Calculated properties

We ran HSE06 on a Pt interstitial (Pt_i) in B1 PbS (each chemical potential set to the energy per atom of the pure element) (remark: a lower state may be missing; a hybrid suits this metal reservoir poorly; not checked against measurements) and found that its defect formation energy with EF halfway between the VBM and CBM is 0.96 eV, its defect charge state q (EF at midgap) is 0.00 e and its defect formation energy of the 0 charge state for EF at the valence band edge is 0.96 eV.

When Ge on As's site in Al2SbAs (P-4m2) (an ordered alloy, with the pure elements as reservoirs) is calculated with rev-vdW-DF2 with HSE06 band edges (remark: not checked against measurements), the defect formation energy with EF halfway between the VBM and CBM is 1.34 eV and the defect charge state q (EF at midgap) is -1 e.

When Ce on Al's site in InAl7N8 (Cm) (an ordered alloy, on the 2a site with 4 N neighbours at a mean 1.91 Å, with the pure elements as reservoirs) is calculated with HSE06 (remark: a hybrid suits this metal reservoir poorly; not checked against measurements), the defect formation energy with EF halfway between the VBM and CBM is 1.37 eV, the defect charge state q (EF at midgap) is 0.00 e, the defect formation energy of the +1 charge state for EF at the valence band edge is -0.88 eV and the defect formation energy of the 0 charge state for EF at the valence band edge is 1.37 eV.

When an As interstitial (As_i) in rhombohedral perovskite LaAlO3 (each chemical potential set to the energy per atom of the pure element) is calculated with rev-vdW-DF2 with HSE06 band edges (remark: a lower state may be missing; not checked against measurements), the defect formation energy with EF halfway between the VBM and CBM is 8.36 eV and the defect charge state q (EF at midgap) is 1 e.

When an Ag interstitial (Ag_i) in ordered ZnSe0.25S0.75 (P-43m, cubic) (atomically ordered alloy, each species in equilibrium with its pure elemental phase) is calculated with HSE06 (remark: a lower state may be missing; not checked against measurements), the defect formation energy with EF halfway between the VBM and CBM is 2.02 eV, the defect charge state q (EF at midgap) is 1 e, the defect formation energy of the +1 charge state for EF at the valence band edge is 0.50 eV and the defect formation energy of the -1 charge state for EF at the valence band edge is 6.49 eV.

We ran rev-vdW-DF2 with HSE06 band edges on Pd on Ge's site in alpha-quartz GeO2 (P3121) (with the pure elements as reservoirs) (remark: not checked against measurements) and found that its defect formation energy with EF halfway between the VBM and CBM is 6.73 eV and its defect charge state q (EF at midgap) is 0.00 e.

When a P interstitial (P_i) in ordered GeSe0.25S0.75 (P-1, triclinic) (atomically ordered alloy, each species in equilibrium with its pure elemental phase) is calculated with HSE06 (remark: a lower state may be missing; not checked against measurements), the defect formation energy with EF halfway between the VBM and CBM is 1.25 eV, the defect charge state q (EF at midgap) is -1 e, the defect formation energy of the +3 charge state for EF at the valence band edge is 1.21 eV, the defect formation energy of the +1 charge state for EF at the valence band edge is 1.54 eV and the defect formation energy of the -1 charge state for EF at the valence band edge is 2.07 eV.

When Hf on the Al site (Hf_Al) in ordered In0.25Al0.75As (P-43m, cubic) (atomically ordered alloy, each species in equilibrium with its pure elemental phase) is calculated with rev-vdW-DF2 with HSE06 band edges (remark: not checked against measurements), the defect formation energy with EF halfway between the VBM and CBM is 1.02 eV and the defect charge state q (EF at midgap) is 1 e.